At the PBEsol level, NaCuNb2O6 [R3] shows a calculated direct band gap of 0.891 eV.

At the PBE level, layered LiNiO2 [R-3m] shows a unit-cell edge length a of 2.895 Å, a unit cell dimension c of 14.19 Å, a density of 4.721 g/cm^3, an average nearest-neighbour interatomic distance of 2.012 Å and a min. NN distance for Ni of 1.973 Å. In experiments on LiNiO2 (R-3m), a = 2.878, c = 14.19 Å (α-NaFeO2 type) and the density is 4.8 g/cm³.

At the GW (G₀W₀@PBE) level, zinc-blende InP shows a calculated direct band gap of 1.033 eV. As measured, it has a band gap of 1.29 eV (298 K).

At the LDA level, Tl4AgAlH8 [Cmmm] shows a DOS within ~0.4 eV of E_F of 0.200 states/eV per atom.